First-principles data

PBE gives the (100) surface plane of Al<sub>5</sub>NP<sub>4</sub> (Imm2, orthorhombic) (film thickness 7.5 Å) an electron affinity χ of 4.1 eV.
PET-OMat-S (machine-learned potential) gives the (10-10) surface of Cu5Zn (P-3m1) (4.4 Å film) a specific surface energy of 1.4 J m⁻².
PBE gives Hf3Zr2N5 (R-3m) a density of states within about 0.4 eV of the Fermi energy of 0.327 states/eV per atom.
PW91 predicts that the (110) surface plane of Mo<sub>2</sub>WTa (Fm-3m, cubic) (film thickness 9.1 Å) has an electron work function of 4.8 eV.